DFT results

## CrTiHfN3 (I4mm)
PET-OMat-S (machine-learned potential) results
elastic constant C44: 88.90 GPa
Poisson's ratio ν_H in the Hill approximation: 0.273
longitudinal wave velocity of the polycrystalline aggregate: 6.891 km s⁻¹
S-wave velocity of the polycrystalline material: 3.851 km s⁻¹
Debye temperature (elastic): 588.0 K

## ScAl5N6 (C2/m)
HSE results
computed smallest direct gap: 4.589 eV

## TiVSi4 (Amm2), (010) surface plane, slab thickness = 3.5 Å
SevenNet-0 (machine-learned potential) results
specific surface energy: 1.77 J/m2

## α-tin, neutral interstitial copper atom, supercell size: 32 atoms
GGA-PBE results
density of electronic states g(E) within roughly 0.4 eV on either side of the Fermi level: 0.147 states/eV per atom

## gallium selenide (GaSe), neutral gallium-site vacancy in a sheet, biaxial strain ε_∥ = -0.8%, cell size 36 atoms
GGA-PBEsol results
workfunction: 5.70 eV

## orthorhombic magnesium silicon nitride, gallium on the silicon site, 1 out of 8
r²SCAN results
total spin magnetic moment of the cell: 0.999 μB
largest on-site spin moment: 0.118 μB

## FePtNi (P3m1)
EAM (force field) results
bulk modulus B_0: 170 GPa

## MnBi2Te4 (R-3m)
SCAN results
net spin moment: 0.71 Bohr magnetons per atom

## PtCuAl4 (I422), neutral aluminum-on-platinum antisite defect, 24 atoms per supercell, pure elements as reference
GGA-PBEsol results
remark: doubtful: it includes the strain energy of another functional's geometry
defect formation energy: 2.38 eV

## ordered Ta0.5Nb1.5O5 (Pm)
GGA-PBEsol results
energy of mixing ΔE_mix (reference states: Ta2O5 and Nb2O5, both in space group Pbam): 0.616 meV atom⁻¹

## MgCd2SeTe2 (P3m1), bismuth on the selenium site, 1 out of 4
PBE+D3 results
total spin magnetic moment of the cell: 1 μB
largest on-site spin moment: 0.496 μB

## Ir2PdNiSi3Ge (Pm)
DFT-LDA results
heat of formation: -0.57 eV atom⁻¹

## ScBi2AlO6 (R3), neutral Li interstitial, 40-atom cell, from the pure elements
r²SCAN results
defect formation energy: 1.36 eV

## ordered Cd0.5Zn0.5O (Pmn2_1), neutral interstitial copper atom, 32 atoms per supercell, pure elements as reference
GGA-PBEsol results
defect formation energy: 1.73 eV

## α-PbO2-type germanium dioxide
HSE06@PBE results
computed smallest direct gap: 3.191 eV
measured: GeO2 (rutile, P42/mnm): optical gap 5.35 eV (direct-allowed transition)

## ordered ZnSe0.5Te0.5 (R3m), antimony on the zinc site (next to 1 Se and 3 Te), 1 out of 14
RPBE+U results
total spin magnetic moment of the cell: 0.926 μB
largest on-site spin moment: 0.195 μB